First-principles data

monoclinic Sr₂CaNi₃Si₆ (C2/m)
functional: MS-PBEl
average DOS within approximately ±0.4 eV of the Fermi level: 0.330 states/eV per atom

orthorhombic Hf₆CuAg₅ (Cmm2)
functional: optB88-vdW
average DOS within approximately ±0.4 eV of the Fermi level: 0.519 states/eV per atom

InGaAl4N4P2 (Cm)
functional: MS2
average DOS within approximately ±0.4 eV of the Fermi level: 0.062 states/eV per atom

orthorhombic BaCdSn (Cmcm)
functional: DFT-HSE06
average DOS within approximately ±0.4 eV of the Fermi level: 0.205 states/eV per atom

tetragonal Hf₂MnIr (I4/mmm)
functional: mBEEF
average DOS within approximately ±0.4 eV of the Fermi level: 0.301 states/eV per atom

orthorhombic In₄NAs₃ (Pmm2)
functional: DFT-r2SCAN
average DOS within approximately ±0.4 eV of the Fermi level: 0.047 states/eV per atom

rhombohedral FrPtF₆ (R-3m)
functional: DFT-r2SCAN
average DOS within approximately ±0.4 eV of the Fermi level: 0.985 states/eV per atom

orthorhombic Mg₃Ta₂NbPt₆ (Cmmm)
functional: DFT-HSE06
average DOS within approximately ±0.4 eV of the Fermi level: 0.296 states/eV per atom
maximum phonon frequency at Γ (simulation cell): 324.6 1/cm
alloy formation enthalpy from the P4/mmm parent compounds MgTaPt₂ and MgNbPt₂: -2.807 meV atom⁻¹

rhombohedral PbSi₆C₂Ge₅ (R3m)
functional: DFT-PBEsol
average DOS within approximately ±0.4 eV of the Fermi level: 0.097 states/eV per atom
Voigt–Reuss–Hill shear modulus: 54.03 GPa
Young's modulus E in the Hill approximation: 134.2 GPa
stiffness matrix element C11: 158.7 GPa
stiffness matrix element C12: 53.84 GPa
stiffness matrix element C13: 39.05 GPa

monoclinic La₆Sb₂AsTe₃ (C2/m)
functional: DFT-PBEsol
average DOS within approximately ±0.4 eV of the Fermi level: 0.472 states/eV per atom
Voigt–Reuss–Hill shear modulus: 32.30 GPa
Young's modulus E in the Hill approximation: 82.71 GPa
maximum phonon frequency at Γ (simulation cell): 160.9 1/cm
alloy formation enthalpy from the P4/mmm parent compounds La₂AsTe and La₂SbTe: -2.079 meV atom⁻¹
isotropic Poisson ratio (VRH): 0.280

trigonal Mo₆B₂Ge (P312)
functional: DFT-HSE06
average DOS within approximately ±0.4 eV of the Fermi level: 0.366 states/eV per atom
Voigt–Reuss–Hill shear modulus: 78.62 GPa
Young's modulus E in the Hill approximation: 208.3 GPa
maximum phonon frequency at Γ (simulation cell): 649.4 1/cm
alloy formation enthalpy from the P-31m parent compounds Mo₂Ge and Mo₂B: 174.9 meV atom⁻¹
isotropic Poisson ratio (VRH): 0.325

Hf2SnNbSe8 (P3m1)
functional: DFT-r2SCAN
average DOS within approximately ±0.4 eV of the Fermi level: 0.217 states/eV per atom

tetragonal Rh₄NiPtAl₆ (I4/mmm)
functional: r2SCAN-L
average DOS within approximately ±0.4 eV of the Fermi level: 0.425 states/eV per atom

monoclinic Mg₂Hg₄S₃Se₃ (P2/m)
functional: DFT-PBEsol
average DOS within approximately ±0.4 eV of the Fermi level: 0.257 states/eV per atom

Sc2BiSbSe2 (P4mm)
functional: DFT-HSE06
average DOS within approximately ±0.4 eV of the Fermi level: 0.374 states/eV per atom
alloy formation enthalpy from the P4/nmm parent compounds ScSbSe and ScBiSe: 3.528 meV atom⁻¹

orthorhombic LiNi₂AsP (Cmcm)
functional: DFT-HSE06
average DOS within approximately ±0.4 eV of the Fermi level: 0.371 states/eV per atom

C16 Zr₂Ni (I4/mcm)
functional: HLE17
average DOS within approximately ±0.4 eV of the Fermi level: 1.170 states/eV per atom

monoclinic Ir₄In₄AlB (C2/m)
functional: HSE12s+SOC
average DOS within approximately ±0.4 eV of the Fermi level: 0.282 states/eV per atom

orthorhombic MgZn₃Y₂Si₄ (Fmmm)
functional: r2SCAN-L
average DOS within approximately ±0.4 eV of the Fermi level: 0.296 states/eV per atom

ZrTi5W2Zn4 (I4/mmm)
functional: DFT (LDA)
average DOS within approximately ±0.4 eV of the Fermi level: 0.900 states/eV per atom

tetragonal Ta₈AlGaGe₂ (P422), +2.4% biaxial strain in the (001) plane, other dimensions held
functional: DFT-PBEsol
average DOS within approximately ±0.4 eV of the Fermi level: 0.629 states/eV per atom
E(ε) − E(0): 27.41 meV atom⁻¹
mean in-plane normal stress in the tension-positive convention: 10.50 GPa

Lu2TaNbSe8 (C2)
functional: rev-vdW-DF2
average DOS within approximately ±0.4 eV of the Fermi level: 0.138 states/eV per atom

monoclinic Sc₂HfIr₃ (P2/m)
functional: DFT-PBEsol
average DOS within approximately ±0.4 eV of the Fermi level: 0.417 states/eV per atom

trigonal Ba₃Fe₂PbO₉ (P-3m1)
functional: HSE12s
remark: not the ground state
average DOS within approximately ±0.4 eV of the Fermi level: 0.077 states/eV per atom
spin polarization near EF: 97.45 %
largest single-site spin moment (m_max): 3.966 μB

Li (Im-3m)
functional: rev-vdW-DF2
average DOS within approximately ±0.4 eV of the Fermi level: 0.488 states/eV per atom

tetragonal TaNbCo₆Al₄ (I4/mmm), -2.25% biaxial strain in the (001) plane
functional: WC
average DOS within approximately ±0.4 eV of the Fermi level: 0.538 states/eV per atom

orthorhombic MnCuPtAu (Pmmm)
functional: PBEsol+SOC
average DOS within approximately ±0.4 eV of the Fermi level: 0.303 states/eV per atom
largest single-site spin moment (m_max): 3.883 μB
largest orbital moment magnitude on any atom: 0.022 μB

tetragonal Pt₂PdAl (P4/mbm)
functional: DFT-PBEsol
average DOS within approximately ±0.4 eV of the Fermi level: 0.625 states/eV per atom
Voigt–Reuss–Hill shear modulus: 61.37 GPa
Young's modulus E in the Hill approximation: 168.4 GPa
stiffness matrix element C11: 341.1 GPa
stiffness matrix element C12: 147.3 GPa
stiffness matrix element C13: 188.3 GPa

trigonal SbP (P-3m1)
functional: optB88-vdW
average DOS within approximately ±0.4 eV of the Fermi level: 0.176 states/eV per atom

rhombohedral BaSr₂Sc₃Sn₃H₃ (R32)
functional: rSCAN
average DOS within approximately ±0.4 eV of the Fermi level: 0.395 states/eV per atom

orthorhombic LaPtGe (Fdd2)
functional: BEEF-vdW
average DOS within approximately ±0.4 eV of the Fermi level: 0.670 states/eV per atom

PtRhCu10 (C2/m)
functional: DFT (LDA)
average DOS within approximately ±0.4 eV of the Fermi level: 0.410 states/eV per atom